Calculated properties

Calculations on C2BiO3 (C2/m, #12) with G0W0+BSE yield a binding energy of the lowest direct exciton of 1.570 eV and a refractive index at 589 nm with excitons of 2.060.
With MACE-MPA-0 (machine-learned potential), we obtain for InAl2BAs4 (P3m1, #156) a lowest optical phonon at the zone centre (negative if imaginary) of 40.86 cm⁻¹.
With HSE06, we obtain for β-TaNO (P21/c) a computed band gap of 3.07 eV. Experiment gives it a band gap of 2.4 eV (powder, metal-loaded photocatalyst).
With TASK, we obtain for MgCdZn2Se4 (Pmm2, #25) a computed band gap of 2.84 eV.
Calculations on Ga4SiO8 (C2/m, #12) (+1.5% biaxial strain in the (001) plane) with PBEsol yield a computed smallest direct gap of 2.419 eV.
With HSE06, we obtain for FePd4Au (Pmmm, #47) a computed band gap of 0.00 eV.
With PET-MAD-S 1.6+D3(BJ) (machine-learned potential), we obtain for GaAl2P3 (P3m1, #156) (-3.6% biaxial strain in the (0001) plane) a mean lattice thermal conductivity at 300 K of 60.62 W/(m K), a lattice thermal conductivity across the c axis at 300 K of 67.74 W/(m K), a lattice thermal conductivity along the c axis at 300 K of 46.37 W/(m K) and a mean lattice thermal conductivity at 300 K with a single isotope of each element of 62.53 W/(m K).
With GAM, we obtain for TaNb2MoCo2 (Fmm2, #42) a volume of 15.1 Å³/atom.
With SG4, we obtain for Ca2AuGa3 (Cm, #8) a density of states within about 0.2 eV of the Fermi level of 0.424 states/eV per atom.
With optB88-vdW, we obtain for Rb4HIBr2 (P2/m) (remark: without LO-TO splitting) a highest zone-center phonon frequency of 413 cm-1.
Calculations on thortveitite-type yttrium disilicate (+1% biaxial strain in the (001) plane) with HISS yield a computed smallest direct gap of 7.376 eV.
With WC, we obtain for GaSH (P-6m2, #187) a density of states within about 0.2 eV of the Fermi level of 0.307 states/eV per atom and a mean Fermi velocity of 7.123 10⁵ m/s.
Calculations on Hf4ZnSnN2 (P-6m2, #187) with r2SCAN yield a volume of 16.0 Å³/atom.
With HSE06, we obtain for AgInTeSe (P1, #1) a computed band gap of 0.00 eV.
With r2SCAN+rVV10, we obtain for AlB2N3 (Cm, #8) (-3% uniaxial strain along [100]) a longest distance from Al to its first shell of neighbours of 1.886 Å and a mean transverse strain of 0.228 %.
With HSE06, we obtain for TiIrPtCo (Pmmm, #47) a density of states within about 0.2 eV of the Fermi level of 0.276 states/eV per atom, a mean Fermi velocity of 5.835 10⁵ m/s, a shear modulus (Hill average) of 175.9 GPa, a Young's modulus (Hill average) of 436.2 GPa, a Poisson's ratio (Hill average) of 0.240 and a longitudinal speed of sound in a polycrystal of 5.790 km/s.
With r2SCAN+D3(BJ), we obtain for MgZn5Te2Se4 (Cm, #8) a hole mass (harmonic mean over directions) of 0.393 m_e.
Calculations on YHf2TaO8 (I-4m2) with PBEsol yield a computed smallest direct gap of 3.203 eV.
With r2SCAN, we obtain for W2Mo3 (Fmmm, #69) a volume of 15.8 Å³/atom.
Calculations on ZrW2Si6 (C222, #21) with PBEsol (remark: without LO-TO splitting) yield a highest zone-center phonon frequency of 421 cm-1.
With PBEsol, we obtain for KLiMgO2 (C2/m, #12) a mean electron effective mass of 0.43 m_e.
With r2SCAN+SOC, we obtain for BaIn2Ga2 (I4/mmm, #139) (at 4 GPa) a density of states within about 0.2 eV of the Fermi level of 0.196 states/eV per atom.
With PBEsol, we obtain for Ga5P3Sb2 (R3m) (-0.8% uniaxial strain along [11-20]) a lowest optical phonon at the zone centre (negative if imaginary) of 35.42 cm⁻¹.
Calculations on MgCdZn2TeS3 (Cm) with r2SCAN yield a volume of 23.9 Å³/atom.